Task: estimate the HSE06 result for carbon-site tantalum in 4H-silicon carbide [P6<sub>3</sub>mc, No. 186] (substitutional site 2a, coordination number 4 with Si ligands, mean bond length at the site 1.89 Å).
Answer: distance between Ta and its nearest neighbor C in the +3 charge state 2.09 angstrom, magnitude of the Ta displacement from its lattice site for defect charge +3 1.39 angstrom, distance between Ta and its nearest neighbor C in the +2 charge state 2.28 angstrom, magnitude of the Ta displacement from its lattice site for defect charge +2 0.95 angstrom, distance between Ta and its nearest neighbor Si in the +1 charge state 2.28 angstrom and magnitude of the Ta displacement from its lattice site for defect charge +1 0.96 angstrom